Calculated properties

W diffusion along the Σ11 (332)[1-10] symmetric tilt grain boundary in bcc Mo was studied in r2SCAN (remark: this method missed its lab check), where its Q along [1-10] (formation + migration) equals 3.42 eV, its Q along [11-3] (formation + migration) equals 3.06 eV, its activation energy in the easiest direction minus the bulk value equals -1.65 eV and its segregation-corrected activation energy difference, Qgb + E_seg − Q_bulk (easiest direction) equals -1.64 eV.

diffusive transport of tin in the bulk of copper was studied in PBEsol (remark: the same calculation in r2SCAN missed its lab check), where its activation energy of diffusion, Ea, with any defect formation energy included equals 1.77 eV.

Within RPBE, Ru diffusion along the Σ5 (001) twist grain boundary in fcc Ir (remark: the same calculation in r2SCAN missed its lab check) is found to have a Q along [310] (formation + migration) of 2.55 eV and a Q along [-130] (formation + migration) of 2.58 eV.